DFT results

Ga₄Ge₂Sr₃ (space group C2/m, monoclinic) / r2SCAN meta-GGA / interband contribution to ε2 at 0.5 eV 17 / interband contribution to ε2 at 0.75 eV 14 / interband contribution to ε2 at 1 eV 14 / interband contribution to ε2 at 1.25 eV 10 / interband contribution to ε2 at 1.5 eV 8.9 / interband contribution to ε2 at 2 eV 16